Simulation summary

compound	symmetry	system	theory	calculated band gap E$_{g}$ [eV]	lab value
Ti$_{3}$Pt$_{2}$CuAl$_{6}$	Imm2, #44	+3% biaxial strain parallel to (010), zero out-of-plane strain	LDA	0.00	-
Zr2CIn MAX phase	P63/mmc	-	SCAN	0.00	-
GaAl$_{2}$BN$_{4}$	P$\bar{6}$m2, #187	at p = 2 GPa	PBE+D3(BJ)	2.00	-
Sn$_{2}$GeSiO$_{8}$	Cmm2, #35	-3.6% (010) biaxial strain	HSE06@PBE	4.11	-
YAlO$_{3}$	R$\bar{3}$c, #167	+1.5% strain applied along the [0001] axis	r2SCAN	5.76	-
SrV$_{2}$O$_{6}$	Fm$\bar{3}$m, #225	fixed CaV$_{2}$O$_{6}$ cell	HSEsol	0.84	-
L10 PtPd	P4/mmm, #123	-0.75% (001) biaxial strain	LDA	0.00	-
KScTi$_{2}$O$_{6}$	P4/mmm, #123	-	HSE06	2.84	-
ordered Cd$_{0.875}$Hg$_{0.125}$S	Cm, #8	-2% (010) biaxial strain	PBEsol	0.85	-
Co2GeSi	P21/m	-	r2SCAN	0.00	-
Ge$_{2}$InGaTe$_{5}$	P3m1, #156	at p = 3 GPa	r2SCAN	0.00	-
Zn$_{2}$SnSiO$_{6}$	R3, #146	+1.2% (0001) biaxial strain	PW91	2.31	-
TiSSe	-	sheet, +1.2% uniaxial strain in its plane, at right angles to a shortest lattice vector	GFN1-xTB (tight binding)	0.17	-
Hf$_{4}$C$_{3}$N	R$\bar{3}$m, #166	+1% (0001) biaxial strain	revPBE	0.00	-
zinc blende ZnTe	-	-	PBE0@PBE	2.64	band gap = 2.28 eV (zincblende, 300 K)
ordered Ge$_{0.5}$Si$_{0.5}$O$_{2}$	Cmmm, #65	fixed SnSiO$_{4}$ cell	HSE06@PBE	2.89	-